Calculated properties

compound  symmetry  system  method  surface energy [J/m2]
triclinic Zr15CrO32  P1, triclinic  (2-10) face  r2SCAN  1.2
Re2Al  I4/mmm  (001) surface  RPBE  2.5
TaRh7  Fm-3m  (111) surface  r2SCAN  2.3
monoclinic As2TeSe6  C2/m, monoclinic  (101) face  r2SCAN+D4  0.2